Calculated properties

* Ra3Sr3S5O [Cm]: PBEsol K0 32 GPa
* Pt5Tl [Cmmm]: PET-OMAD-S (machine-learned potential) K0 221 GPa
* CoPdNi4 [F-43m]: r²SCAN K0 138 GPa
* Zr4GaN3 [Pm-3m]: PBEsol K0 199 GPa
* Rb3LuBr6 [R-3]: SevenNet-0 (machine-learned potential) K0 12 GPa
* Mg4NiZn3 [P4/mmm]: SevenNet-l3i5 (machine-learned potential) (remark: doubtful: it relaxed to a cell whose proportions differ from the given one's by over 8%) K0 56 GPa
* PtAlO2 [R-3m]: BEEF-vdW K0 204 GPa
* BaGaPO [P3m1]: PBEsol K0 66 GPa
* Ti2CO [R3m]: PBEsol K0 241 GPa
* NaMgBi [R-3m]: PBEsol K0 27 GPa
* CaBi2ZrO6 [R3]: PBEsol K0 91 GPa
* PdNiInSn [F-43m]: PBEsol K0 129 GPa